Computed values

Crystal; Space group; Theory; DMFT luminous transmittance of a 10 nm thick metallic film [%]; Paramagnetic gap from the DMFT optics calculation [eV]; Ratio of DMFT to DFT optical spectral weight up to 0.5 eV [%]; DMFT-calculated linear absorption coefficient for 5000 nm light [per μm]; R(5000 nm) from DMFT [%]; DMFT solar absorptance of a flat surface [%]
Zr6Co16Ge7; Fm-3m; r2SCAN+DMFT at 600 K with a fixed double counting; 22; 0.0; 99; 22.2; 80; 39.6
intermetallic MnFe2Ga3; Cmmm; r2SCAN+DMFT at 600 K with a fixed double counting; 25; 0.0; 43; 24.2; 81; 44.8